Simulation summary

LiBaInP2 (C2/m) | DFT (PBE) | density: 4.25 g/cm3 | energy of cohesion: 3.33 eV atom⁻¹
Sc4AsP2 (R-3m) | r2SCAN meta-GGA | E_f: -1.39 eV atom⁻¹